Simulation summary

With r2SCAN meta-GGA, we obtain for WBe22 (Fd-3m, No. 227) a Fermi-level DOS including spin-orbit effects of 0.16 per eV per atom and a cohesive energy with SOC of 4.00 eV/atom. Calculations on PtSi4P4 (P1) with r2SCAN meta-GGA yield a Si–P nearest-neighbor distance of 2.21 angstrom and a Pt–Si nearest-neighbor distance of 2.35 angstrom. Calculations on SrPd2AlSn (P4/nmm, No. 129) with r2SCAN meta-GGA yield a ΔHf of -0.75 eV/atom. With r2SCAN meta-GGA, we obtain for Ti4NbCo3 (Pmmm, No. 47) (remark: metallic, and in good metals electrons carry most of the heat) a ratio of bulk modulus to shear modulus of 2.09, a longitudinal speed of sound of 5.88 km/s, a transverse speed of sound of 3.18 km/s, an average sound velocity of 3.55 km/s, a Debye temperature θD of 435 K and a minimum lattice thermal conductivity κ_min of 1.2 W/(m K). Calculations on Mg2InAl (R-3m, No. 166) with r2SCAN meta-GGA yield an average QTAIM atomic volume of Mg of 8.0 Å³, an average QTAIM atomic volume of In of 34.9 Å³ and an average QTAIM atomic volume of Al of 34.4 Å³. With r2SCAN meta-GGA, we obtain for Fe5Rh (C2/m) a m(Rh) of 0.90 μB. Calculations on ZrVI6 (P-31m, No. 162) with r²SCAN+U+rVV10 yield a modulus of rigidity of 8.2 GPa, a Young's modulus (Y) of 20.3 GPa, a ν of 0.24, a ρ of 4.97 g/cm3, a bulk modulus of 12.3 GPa and a universal elastic anisotropy index of 1.5. With r2SCAN meta-GGA, we obtain for the 189Os Mössbauer spectrum of CsRb2OsO4 (I-4m2, No. 119) a δ(Os) relative to the ¹⁸⁹Ir source of -3.01 mm/s.